Calculations on monoclinic Al<sub>5</sub>P<sub>4</sub>Sb (C2/m, #12) with DFT-HSE06 yield a near-Fermi-level density of states (DOS, window half-width ≈ 0.4 eV) of 0.183 states/eV per atom. Calculations on Ti substituting for Pt in L12-ordered Fe<sub>3</sub>Pt (sublattice concentration 1/8) with DFT-r2SCAN (remark: doubtful) yield a near-Fermi-level density of states (DOS, window half-width ≈ 0.4 eV) of 0.872 states/eV per atom, a spin polarization near the Fermi level of -68.04 %, a total magnetization of the cell of 71.27 μ_B and a max. atomic spin moment m<sub>s</sub> of 3.055 μ_B. With DFT-r2SCAN, we obtain for Co3Ga3Ge (R-3m) a length of lattice vector a of 7.965 angstrom and a c-axis lattice parameter of 4.949 angstrom. Calculations on Sn substituting for Ir in Nb3Ir (Pm-3n) (1 in 8) with PET-OMAD-S (machine-learned potential) yield an energy of substitution of 1.16 eV.